Calculated properties

Formula & Case & Theory & Average B–O bond length over 2 bonds to the defect B [Å] & Total spin moment m_spin [μB] \\
\hline
alpha-quartz silicon dioxide & boron–copper defect pair (B_Si–Cu_i), charge state 0, C1 symmetry & r²SCAN & 1.425 & 0 \\